Simulation summary

[DFT-PBEsol] SrCaAsBr in R3m: enthalpy of formation = -1.6 eV atom⁻¹
[DFT-HSE06] Ca2HfZrSb2P2 in No. 10: enthalpy of formation = -1.0 eV atom⁻¹